{"formula": "Na₂NiO₂", "sg": "Immm", "case": "biaxial ε∥ = -1.5%, (100) plane", "xc": "HSEsol", "theoretical smallest direct gap [eV]": 3.692}
{"formula": "Ag2InGaS4", "sg": "I-42m", "xc": "CAM-B3LYP", "theoretical electronic band gap [eV]": 4.17}
{"formula": "LaAg₃Al₂", "sg": "P6/mmm", "xc": "GGA-PBEsol", "heat of formation [eV/atom]": -0.30}
{"formula": "AuBi", "sg": "P2₁/m", "xc": "GGA-PBEsol", "theoretical density [g/cm^3]": 14.28, "average nearest-neighbour interatomic distance [Å]": 2.887, "a-axis lattice constant [Å]": 4.124, "unit-cell parameter b [Å]": 4.209, "c-axis length [Å]": 5.790, "lattice parameter β (conventional cell) [deg]": 110.0}